Computed values

[r2SCAN] ZrB2 (P6/mmm), AlB2-type structure, in shear on (10-10) along [-12-10], other stresses relaxed: lowest Christoffel eigenvalue ρv² over all propagation directions at 17.5% shear strain = 4.8 GPa
[r2SCAN] Nb (Im3̄m), in shear on (001) along [100], other stresses relaxed (remark: the structure may change to another form before the highest stress): lowest Christoffel eigenvalue ρv² over all propagation directions at 29.8% shear strain = 1.8 GPa
[r2SCAN] C (Fd3̄m), under a constant hydrostatic pressure of 8 GPa, in shear on (111) along [11-2], other stresses relaxed, stress and strain counted from the hydrostatic state: lowest Christoffel eigenvalue ρv² over all propagation directions at 28% shear strain = 110.8 GPa
[r2SCAN] LiNbO3 (R3c), LiNbO3-type structure, in tension along [0001], other stresses relaxed (remark: past the first instability in r2SCAN): smallest Christoffel matrix eigenvalue ρv² over all directions at 12.5% tensile strain = -5.2 GPa, smallest Christoffel matrix eigenvalue ρv² over all directions at 15% tensile strain = -21.5 GPa, smallest Christoffel matrix eigenvalue ρv² over all directions at 17.5% tensile strain = -39.2 GPa
[r2SCAN] SiC (P63mc), 4H polytype, in shear on (0001) along [1-100], other stresses relaxed: lowest Christoffel eigenvalue ρv² over all propagation directions at 28% shear strain = 30.2 GPa
[r2SCAN] AlN (P6₃mc), wurtzite structure, under a constant hydrostatic pressure of 8 GPa, in tension along [0001], other stresses relaxed, stress and strain counted from the hydrostatic state: smallest Christoffel matrix eigenvalue ρv² over all directions at 17.5% tensile strain = 35.0 GPa
[r2SCAN] Ge (Fd3̄m), in compression along [111], other stresses relaxed: lowest elastic wave modulus when strained 16% in compression = 9.8 GPa
[r2SCAN] NiAl (Pm-3m), under a constant hydrostatic pressure of 8 GPa, in tension along [100], other stresses relaxed, stress and strain counted from the hydrostatic state (remark: past the first instability in r2SCAN): smallest Christoffel matrix eigenvalue ρv² over all directions at 40% tensile strain = -8.9 GPa, smallest Christoffel matrix eigenvalue ρv² over all directions at 42.5% tensile strain = -14.6 GPa, smallest Christoffel matrix eigenvalue ρv² over all directions at 47.5% tensile strain = -31.0 GPa, smallest Christoffel matrix eigenvalue ρv² over all directions at 55% tensile strain = -55.5 GPa
[r2SCAN] Ru (P6₃/mmc), under a constant hydrostatic pressure of 4 GPa, in tension along [2-1-10], other stresses relaxed, stress and strain counted from the hydrostatic state: smallest Christoffel matrix eigenvalue ρv² over all directions at 10% tensile strain = 65.3 GPa
[r2SCAN] Ga₂O₃ (C2/m), β-gallia-type structure, axes b < c < a, β = 104°, in uniaxial strain normal to (100), lateral lattice held: smallest Christoffel matrix eigenvalue ρv² over all directions at 6% tensile strain = 33.8 GPa, smallest Christoffel matrix eigenvalue ρv² over all directions at 7.5% tensile strain = 32.3 GPa
[r2SCAN] RuAl (Pm3̄m), in shear on (110) along [001], other stresses relaxed (remark: run without spin, though a magnetic state lies lower at the highest stress; past the first instability in r2SCAN): lowest Christoffel eigenvalue ρv² over all propagation directions at 21% shear strain = 14.8 GPa
[r2SCAN] GaN (P63mc), wurtzite structure, under a constant hydrostatic pressure of 8 GPa, in tension along [2-1-10], other stresses relaxed, stress and strain counted from the hydrostatic state: smallest Christoffel matrix eigenvalue ρv² over all directions at 20% tensile strain = 20.4 GPa